DFT results

BCT-ZnO
functional: PBE+D3
remark: doubtful
average high-frequency dielectric constant: 4.992
expt.: ZnO (wurtzite, P63mc): electronic permittivity 3.75

WSeTe in P-6m2, hexagonal
functional: PBE+D3(BJ)
theoretical min. direct gap: 0.726 eV

CaGa5 in F-43m, cubic, 1 GPa
functional: LDA
DOS at the Fermi level: 0.595 states/eV per atom

VHfCN in P4/mmm, tetragonal, biaxially strained by -1% in the (001) plane
functional: MACE-MPA-0 (machine-learned potential)
V/N: 10.6 Å³ per atom

Hf3Zr3N4O6 in Cm, monoclinic, sheared by +2.25% between the [001] and [100] axes
functional: PBEsol
remark: doubtful
hole effective mass (harmonic mean over directions): 1.359 m_0

ordered Ge0.1875Si0.8125 in Cm, monoclinic
functional: SevenNet-0 (machine-learned potential)
V/N: 20.9 Å³ per atom

ordered MoS1.5Te0.5 in Imm2, orthorhombic, uniaxial [100] strain of -0.8%
functional: PET-MAD-S 1.6+D3(BJ) (machine-learned potential)
V/N: 19.8 Å³ per atom

InScSi2O7 in C2
functional: SevenNet-0 (machine-learned potential)
softest optical mode frequency at q = 0 (negative if unstable): 119.3 cm-1

YScIn2N4 in Cm
functional: vdW-DF-cx
hole effective mass (harmonic mean over directions): 0.565 m_0

ordered AlSe0.5S0.5, isolated sheet
functional: r2SCAN
conduction band minimum below the vacuum level: 3.37 eV

Li2OsFeN6 in R-3, rhombohedral, 16 GPa
functional: optB86b-vdW
electronic density of states near the Fermi level (within about 0.2 eV): 0.582 states/eV per atom
maximum local spin moment: 0.000 Bohr magnetons

stishovite (SiO2) in P42/mnm, tetragonal
functional: PET-OMAD-S (machine-learned potential)
elastic stiffness constant C44: 236.2 GPa
Poisson's ratio (Hill): 0.208
longitudinal wave velocity of the polycrystalline aggregate: 11.43 km/s
polycrystalline transverse sound velocity: 6.935 km/s
Debye temperature derived from elastic moduli: 1147 K
expt.: C44 252 GPa (stishovite (rutile structure), 298 K), Poisson's ratio 0.217 (stishovite, 298 K, isotropic aggregate average from single-crystal elastic constants), longitudinal speed of sound 11.92 km/s (stishovite, 300 K), transverse speed of sound 7.36 km/s (stishovite, 298 K, isotropic average from elastic moduli), Debye temperature 1217 K (stishovite, 298 K, from elastic constants, from room-temperature elastic moduli)

Cu4CoNiSn2 in Amm2, orthorhombic, uniaxial [001] strain of +1.2%
functional: LDA
V/N: 12.9 Å³ per atom

wurtzite GaP in P63mc, +1.6% uniaxial strain along [11-20]
functional: CHGNet 0.3.0 (machine-learned potential)
strain energy: 0.816 meV per atom
uniaxial stress (+ tensile, − compressive): 0.854 GPa

TiO2 in P42/nmc
functional: PBE0
theoretical min. direct gap: 4.846 eV
expt.: TiO2 (anatase, I41/amd): smallest direct gap 3.5 eV

CaMg4Ta in P-6m2, hexagonal
functional: MACE-MPA-0 (machine-learned potential)
V/N: 24.0 Å³ per atom